dimerized Si(100)-(2×1) with one terminal Si-F bond per dimer atom, etch step (*Si)SnF3 → *SiF + SnF2(g) (SnF2 leaving; once the site has reacted with 2 F2; Sn in place of the reacting Si atom), 1.18 nm² surface cell / r2SCAN+rVV10 (remark: may include the relief of strain in an etched pit) / r(Si–F) (newly formed bond, product) 1.61 Å